Task: estimate the rev-vdW-DF2 result for the reaction Ru(C6H6)(chd)* → Ru(cyclo[CCHCHCHCHCH])(chd)* + H* on Ru(10-15) (chd: 1,3-cyclohexadiene) (remark: this method missed its lab check).
Answer: E$_{TS}$ − E$_{IS}$, with the adsorbed reactant as initial state 0.24 eV and apparent activation barrier, referenced to the gas-phase reactant -3.84 eV

Task: estimate the optB88-vdW//rev-vdW-DF2 result for the reaction SiHCH3* → SiCH3* + H* on Si-terminated TiSi(210) (axes b < c < a) (remark: the same calculation in rev-vdW-DF2 missed its lab check).
Answer: E$_{TS}$ − E$_{IS}$, with the adsorbed reactant as initial state 0.64 eV

Q: What does LAK on r²SCAN geometries give for an O atom (bonded to 1 In and 3 Zn; 2.87 Å from the defect) at an O vacancy (charge +2; the missing O was bonded to 1 In and 3 Zn; nearest metals In at 2.1 Å, Zn at 2.3 Å, Zn at 2.7 Å, Zn at 3.1 Å and Zn at 3.2 Å) in amorphous In-Zn oxide (In:Zn = 1:3) (remark: such values missed their lab check; a learned potential made the glass)?
A: The C_Q(¹⁷O) is 4.17 MHz.

Q: What does r²SCAN+rVV10 give for the reaction SiH3CH3(g) → SiH3* + CH3* (dissociative adsorption) at two top atoms that surface each other across a trough (bare Si and bare Si) on H-covered Si(110) surface, apart from the reacting sites (1.25 nm² cell)?
A: The ΔZPE‡ (transition state minus adsorbed state) is -0.01 eV, the zero-point energy correction to the transition-state energy relative to the separated reactants is 0.00 eV, the change in zero-point energy on adsorption, before reaction is 0.01 eV and the ΔE$_{ZPE}$ of the product state, referenced to the separated reactants is 0.05 eV.

Task: estimate the r²SCAN+rVV10 result for P21/c-phase Hf$_{0.5}$Zr$_{0.5}$O$_2$ with 6.25% of cation sites Gd, 3.12% of cation sites Ti and 1.56% of O sites vacant to compensate charge (stress-free, one quasi-random Zr15Hf14Gd2TiO63 cell) (remark: not checked against measurements).
Answer: shortest edge length of the pseudo-cubic unit cell 5.143 Å, intermediate pseudocubic lattice parameter 5.216 Å and largest pseudocubic lattice parameter 5.285 Å

Q: What does PBE0-D3(BJ)//ωB97X-D3(BJ) give for the gas-phase ion-pair formation e⁻ + Mo(O)Et → MoO⁻ + C2H5⁺ + e⁻ (remark: not checked against measurements; a ground state's spin is unsure)?
A: The 0 K thermochemical threshold energy is 9.88 eV.

Q: What does DD-PBE0 on HSE06 geometries give for Ni on Si's site in 4H-SiC in P63mc (4H polytype, charge -2, spin 1, on the hexagonal site of Si, about C3v symmetry, nucleus: C with 4 Si at 1.87 to 1.90 Å, 4.77 Å from the atom with the most spin, mean of 6 alike)?
A: The isotropic ¹³C hyperfine coupling constant is 4.60 MHz, the axial component b of the carbon-13 hyperfine tensor (A∥ = a + 2b) is 0.89 MHz and the site spin magnetisation (Voronoi-cell integration) is 0.014 electrons.

Task: estimate the scalar-relativistic MP2 result for an isolated pair of neutral Ge and Br atoms (lowest electronic state found, classical scattering by the repulsive part of the potential, by centre-of-mass energy) (remark: not checked against measurements).
Answer: diffusion cross-section Q⁽¹⁾ at E = 100 eV 4.07 Å², diffusion cross-section Q⁽¹⁾ at E = 300 eV 2.49 Å² and diffusion cross-section Q⁽¹⁾ at E = 1000 eV 1.39 Å²